{"compound": "interstitial H2 in a-InGaZnO with In:Ga:Zn = 4:1:1", "method": "HSE06", "remark": "a learned potential made the glass; not checked against measurements", "standard deviation of the lowest single-hop H2 migration barrier over void-adjacent sites in charge state 0 [eV]": 0.68}